Computed values

[MS2] tellurium (Te) [Pm3̄m, no. 221], (110)-plane biaxial strain: -1.5% (remark: doubtful): strain energy E_s = 3.836 meV per atom